Calculated properties

According to TM, BiS6Sc3(010) surface (P21/m, No. 11) (slab thickness = 3.8 Å) has an ionization energy of 6.31 eV.

At the hybrid DFT (HSE06) level, YCuW2O8 (P-1) shows a strong-absorption onset (α = 10 μm⁻¹) of 2.820 eV, a reflectance at 589 nm of 17.68 %, a n(589 nm) of 2.451, an imaginary part of the refractive index at 589 nm of 0.000, a n(193 nm) of 2.580 and an imaginary part of the refractive index at 193 nm of 1.371.

At the HSE12s level, the Sn_{Al} defect in AlC3Nb4 MAX phase (25% Sn doping) shows a DOS near EF (about ±0.4 eV) of 0.279 states/eV per atom.

At the DFT (r2SCAN) level, MgPdY (P-62m, No. 189) shows a cell volume per atom of 21.6 Å³/atom.